Calculated properties

The reaction Ga(C2H5)2* → GaH(C2H5)* + C2H4(g) (β-hydride elimination; the group's β H atom goes to the Ga atom that bore the alkyl) at the two atoms of one dimer (Ge-Ga(C2H5)2 and Ge-H) on otherwise H-covered Si(001)-2×1, with its top layer of Ge (2.36 nm² surface cell) was studied in r²SCAN+rVV10 (remark: its k-points omit Γ, so the gap may be too wide), where its highest occupied level of the slab (before the step, relative to vacuum) equals -5.09 eV, its lowest unoccupied level of the slab (before the step, relative to vacuum) equals -3.07 eV and its highest occupied level of the slab (after the step, with any gaseous product gone, relative to vacuum) equals -5.18 eV.

Within r²SCAN+rVV10, the etch step (*CH2)SiF3 + HCl(g) → *CH3 + SiClF3(g) (HCl breaking the last Si-C back bond) on α-cristobalite SiO2(101) with 4.9 single silanols per nm² (1.63 nm² cell) is found to have a highest occupied level of the slab (before the step, relative to vacuum) of -8.29 eV, a lowest unoccupied level of the slab (before the step, relative to vacuum) of -1.57 eV and a change in the cell's outward dipole (at the transition state, from the surface before the step) of -0.23 e Å.

Within r²SCAN+rVV10, the etch step (*Ge)GeHCl2 + H2O(g) → *GeH + GeHCl2(OH)(g) (H2O breaking the last Ge-Ge back bond) on Ge(111), with one H on each top Ge atom (1.25 nm² cell) (remark: its k-points omit Γ, so the gap may be too wide) is found to have a highest occupied level of the slab (before the step, relative to vacuum) of -5.13 eV, a lowest unoccupied level of the slab (before the step, relative to vacuum) of -3.64 eV and a highest occupied level of the slab (after the step, with any gaseous product gone, relative to vacuum) of -4.69 eV.